Crystal; Case; Theory; Remark; C_Q(¹⁷O) [MHz]; Quadrupolar asymmetry
amorphous InZnO_x (In/Zn = 2/1); "O atom (bonded to 2 In and 2 Zn; 2.60 Å from the defect) at two interstitial H from a split H2 (charge 0; as one H on metal and a hydroxyl; the metals nearest to either H are Zn at 1.8 Å, In at 2.0 Å, Zn at 2.5 Å, In at 2.6 Å and In at 2.6 Å)"; r²SCAN; "such values missed their lab check; a learned potential made the glass"; -1.98; 0.65